Simulation summary

* In2GaP3 [Imm2], (010) surface, 6.1 Å film: DFT (PBEsol) E_vac − E_CBM 4.52 eV
* GaSe [P-6m2], sheet, 2 layers: PBEsol+D3(BJ) E_vac − E_CBM 4.15 eV [experimental value: GaSe (phase not stated): electron affinity = 3.35 eV]
* CsSrCl3 (cesium strontium chloride) [Cmcm], (110) face, 16.5 Å thick film: DFT (PBEsol) E_vac − E_CBM 1.92 eV
* GeSc2Te4 [I-4m2], (100) surface, 5.9 Å film: DFT (PBEsol) E_vac − E_CBM 4.37 eV
* SiS2 (silicon(IV) sulfide) [P4_2/nmc], nanosheet, 3-layer: rSCAN E_vac − E_CBM 3.98 eV
* Na2S (sodium monosulfide), (111) slab, thickness ≈ 11 Å: HSE06@PBE E_vac − E_CBM 1.42 eV
* In3As2Sb [P3m1], (11-20) face, 4.4 Å thick film: DFT (PBEsol) E_vac − E_CBM 3.68 eV
* Ga3P2As [Cmc2_1], (110) face, 3.8 Å thick film: HSE06@PBE E_vac − E_CBM 3.27 eV